r2SCAN+rVV10, with faces that a learned potential relaxed and DFT didn't gives the bismuth indium sulfide Bi7InS12 in Pm, #6 (face: (0 0 1)) a formation energy of a 5 nm nanoparticle from MLIP-relaxed slabs (no DFT relaxation) of -0.381 eV per atom.